Simulation summary

crystal  space group  case  functional  remark  result
β-Si3N4(0001) with 6.0 NH2 and 6.0 NH per nm², then modified (added HCl: 0.7 per nm²)  -  recoil ejection of Cl from the surface, kick along the outward normal to the Cl atom, which has no covalent bonds to the surface and is outermost, 1.50 nm² cell at 0 K  RPBE on r²SCAN geometries  not checked against measurements; it's an ion on the surface but leaves neutral, so this includes moving an electron  energy cost of removing a neutral chlorine atom with all atomic positions fixed 5.05 eV
gas-phase dissociative electron attachment e⁻ + Ti(iPr)(OMe)3 → Ti(iPr)(OMe)2⁻ + OCH3  -  -  PBE0-D3(BJ)//ωB97X-D3(BJ)  not checked against measurements; a ground state's spin is unsure  thermodynamic energy threshold E_thr at 0 K 4.04 eV
aqueous half-reaction [RuF4(H2O)2] + e⁻ ⇌ [RuF4(H2O)2]⁻  -  -  PBE0-D3(BJ)/SMD//B3LYP-D4 with 12 explicit outer waters  the method's mean absolute error on like measurements is 0.19 V  E°_red (vs. SHE) 0.79 V
m-HfO2  -  point defect Na_Hf, net spin moment: 1 μB for charge 0, 0 μB for charge -1, metastable defect configuration for charge -1  r2SCAN  one vibration describes it poorly; from an extrapolated curve; such barriers missed their lab check, and real ones can be far lower  classical barrier to electron trapping by the defect in charge state 0, from configuration-coordinate curves 1.87 eV; non-radiative electron-capture barrier by Marcus theory, starting from charge state 0 1.23 eV
C2H5 + O → CH3CH + OH reaction with all species adsorbed on Ru(0001)  -  -  optB88-vdW//rev-vdW-DF2  the same calculation in rev-vdW-DF2 missed its lab check  E_act vs. separately adsorbed reactants 1.43 eV
amorphous InGaZnO4 cooled from the melt at 270 K/ps  -  O atom (bonded to 1 In, 1 Ga and 1 Zn; 3.59 Å from the defect) at interstitial H (charge +1; as a hydroxyl; nearest metals Ga at 2.3 Å, Zn at 2.5 Å, Zn at 2.6 Å, Ga at 2.6 Å and Zn at 2.8 Å)  HSE06 on r²SCAN geometries  such values missed their lab check; a learned potential made the glass; includes a lasting rearrangement of the glass  C_Q (e²qQ/h) of ¹⁷O 5.20 MHz
α-Al2O3  R-3c  Sb on Al's site, in its lowest form at each charge  DD-r²SCAN  not checked against measurements  relaxation volume ΔV_rel of the 0 charge state 13.8 Å3; rate of change of formation energy with (001) in-plane biaxial tensile strain at charge 0 -519 meV/%; ∂E_form/∂ε for [100] uniaxial loading with free lateral relaxation, tensile strain positive, charge 0 -183 meV/%
BuOH adsorbed on hydroxylated monoclinic ZrO2(-111), with 4.5 bridging OH per nm²  -  molecularly adsorbed at 0.75 per nm²  r²SCAN+rVV10  not checked against measurements; a bond of the surface opens  adsorption energy, defined as E(adsorbate/surface) − E(surface) − E(free adsorbate) -1.53 eV
(010) surface of non-polar orthorhombic (Pbcn) Hf0.5Zr0.5O2  -  with water at a chemical potential of -1.0 eV from a free molecule's energy at 0 K, lowest termination found  r²SCAN+rVV10  this method missed its lab check  surface energy 1.17 J/m²
gaseous [ZnMe2]2  -  -  PBE0-D3(BJ)  -  coordination bond length Zn-C, central atom to ligand 1.928 Å; intrinsic atomic orbital charge on the central Zn 1.17 e; net atomic charge of the central zinc atom by Bader partitioning 0.81 e; distance between the two central atoms 3.107 Å
In-Ga-Zn oxide (amorphous, 1:3:2 metal atomic ratio)  -  Ga atom (bonded to 5 O; 2.47 Å from the defect) at an O vacancy holding two H (charge +2; as one H on metal and a hydroxyl; the missing O was bonded to 1 In, 1 Ga and 2 Zn; nearest metals Ga at 1.7 Å, Zn at 2.1 Å, Zn at 2.3 Å, In at 2.8 Å and Ga at 3.5 Å)  HSE06 on r²SCAN geometries  such values missed their lab check; a learned potential made the glass  ⁷¹Ga quadrupole coupling constant (C_Q) -14.4 MHz
gas-phase reaction CH3CH2OH + SiCl(OSiH3)3 → HCl + Si(OSiH3)3(OCH2CH3)  -  second reactant: a molecular model of a chloride; surface modeled: silica  PBE0-D3(BJ)//ωB97X-D3(BJ)  not checked against measurements  Δ‡H at 298 K (singlet PES, referenced to separated reactants) 42.0 kJ/mol
cyclo[CCCH2CH2CCCH2CH]* on Ir(211)  -  -  rev-vdW-DF2  this method missed its lab check  formation energy referenced to gas-phase CH4 and H2 6.71 eV
clean Cu(111) surface  -  O atom (in CO; bonded to C) of reacted Cr(CO)6 (split into C5CrO5 (on Cu) and CO (on Cu)), surface concentration Γ = 1.14 nm⁻²  RPBE ΔSCF on r²SCAN+rVV10 geometries  its lab check passed, but had no case like this; other products may be lower  Fermi-referenced O 1s XPS binding energy calibrated to a single measured peak 532.61 eV
Mn substitutional for Cu at the θ-CuAl2 (211) twin boundary  -  on the Cu site under the strongest compression, 1 solute/0.74 nm²  r2SCAN  not checked against measurements  solute segregation energy, referenced to a substitutional site in bulk CuAl2 (negative values favour segregation) 0.23 eV
P21/c monoclinic phase of Hf0.5Zr0.5O2 with La dopants at 6.25% of cation sites and charge-neutralizing O vacancies at 1.56% of sites  -  εxx = εyy = 0% referred to the polar phase's (111) plane, this phase's own lowest-energy orientation, one SQS realization, Hf15Zr15La2O63  r²SCAN+rVV10  the monoclinic phase is strongly distorted  Q_Bader(La), mean 2.12 e; Q_Bader(Hf), mean 2.71 e; Q_Bader(Zr), mean 2.67 e; Q_Bader(O), mean -1.35 e
SiH2Cl2 on clean Mo(110)  -  molecularly adsorbed at 0.89 per nm²  r²SCAN+rVV10  at best metastable, as a reacted form is lower in r2SCAN+rVV10  Bader charge on the adsorbate (net, positive for electron loss) -0.89 e; work function change upon adsorption 0.19 eV
In-Ga-Zn oxide (amorphous, 5:1:3 metal atomic ratio)  -  O atom (bonded to 2 In and 2 Zn; 3.85 Å from the defect) at interstitial H (charge -1; as a hydroxyl; nearest metals Ga at 2.4 Å, In at 2.4 Å, In at 2.7 Å, Ga at 2.9 Å and In at 2.9 Å)  r2SCAN  such values missed their lab check; a learned potential made the glass; the structure isn't a minimum in HSE06; metals trap two of the electrons, and in HSE06 such forms are almost never as stable as charge +1; includes a lasting rearrangement of the glass  C_Q (e²qQ/h) of ¹⁷O 1.88 MHz; electric field gradient asymmetry parameter 0.77
single Ru adatom on fcc Co(111)  -  -  transition-state theory on RPBE  the same calculation in r2SCAN+rVV10 missed its lab check on barriers  hopping rate per path in the easiest direction at 25 °C 3.2e+10 s⁻¹; hopping rate per path in the easiest direction at 100 °C 7.4e+10 s⁻¹
the first intermediate in the aqueous cleavage of the Si-O bond of Si(OH)3-OSi(OH)3 (a cluster model of SiO2) by HF with H3O⁺  -  3 further explicit waters, etchant at 1 mol/L, its parts already together, associative path; at this point: adduct  ωB97M-V/SMD//B3LYP-D4  -  Wiberg bond order between the central Si and the leaving O 0.67; IAO charge on the central Si atom 1.95 e; IAO partial charge of the leaving oxygen atom -1.02 e; Si-F Wiberg bond order (new bond) 0.52
Lu-doped antipolar orthorhombic Pbca ZrO2 with 18.8% Lu on the cation sites and 4.69% charge-compensating O vacancies on the O sites  -  no applied stress, one SQS realization with cell contents Zr26Lu6O61  PBEsol  not checked against measurements; a more distorted form of the stress-free antipolar phase is lower  shortest pseudocubic lattice parameter 5.097 Å; second-longest pseudocubic lattice parameter 5.112 Å; longest pseudocubic lattice parameter 5.230 Å
wurtzite ZnO with Na on 8.33% of the cation sites and Ga on 8.33% of the cation sites  -  stress-free, one quasi-random Zn40Na4Ga4O48 cell, single domain  r²SCAN+rVV10  not checked against measurements  piezoelectric stress constant e33 1.35 C/m²; piezoelectric stress constant e31 -0.60 C/m²; piezoelectric stress constant e15 -0.49 C/m²; piezoelectric modulus e31,f of a laterally clamped film -1.36 C/m²
H-covered (0001) surface of 4H-SiC  -  reaction SiCl2(g) + H* → SiHCl2* (insertion in a surface bond) at a surface Si atom, periodic surface cell, 0.98 nm²  ωB97M-V//r²SCAN+rVV10 with a CCSD(T) cluster correction  not checked against measurements  binding energy before reaction (negative if bound) -0.27 eV; E_rxn (product vs. separated reactants) -1.27 eV
aqueous cleavage of the Si-H bond of Si-H on the dimer of a nine-atom cage cut from Si(100) and capped with H (a cluster model of silicon) by HF  -  direct mechanism with no adduct intermediate, 3 additional explicit waters, etchant concentration 1 mol/L  ωB97M-V/C-PCM//B3LYP-D4  this method missed its lab check  overall free-energy barrier ΔG‡ (25 °C, largest climb from the reactants or any earlier minimum) 130.4 kJ/mol; lg(k/s⁻¹) per bond from Eyring theory at 25 °C and c(etchant) = 1 mol/L -10.0